Simulation summary

| formula | symmetry | system | functional | remark | result |
|---|---|---|---|---|---|
| Ca<sub>5</sub>SbSn<sub>2</sub> | No. 140 | neutral tin-on-calcium antisite (9-fold site), relative to the pure elements, supercell of 32 atoms | r2SCAN | - | ΔE<sub>f</sub> 1.29 eV |
| BaCu2Ga5 | Immm | (010) surface, 17.7 Å film | HSE12s | doubtful: it includes the strain energy of another functional's geometry | specific surface energy 0.92 J/m² |
| AlRh<sub>2</sub>Ta | No. 139 | - | mBEEF | - | cell volume per atom 14.4 Å³ per atom |
| Al<sub>2</sub>Au<sub>2</sub>Dy | No. 129 | - | PET-OMat-S (machine-learned potential) | - | bulk modulus K 100 GPa |
| Ge<sub>4</sub>PdPt | No. 166 | gold replacing platinum, on 1 of 4 sublattice sites | PBEsol | - | energy of substitution 1.21 eV |
| BaGaGe | P-6m2 | - | PBEsol | doubtful: the cell and its end members may not have kept one structure | BaGa<sub>2</sub>–BaGe<sub>2</sub> mixing energy (P6/mmm endmembers as reference) -72.28 meV/atom |
| SrCaAuAg | F-43m | (110) surface, 7.9 Å film | r2SCAN | - | density of states within about 0.2 eV of the Fermi energy 0.664 states/eV per atom |
| HfNb2C3 | P-3m1 | (10-10) surface, 8.3 Å film | MS-PBEl | - | work function 4.08 eV |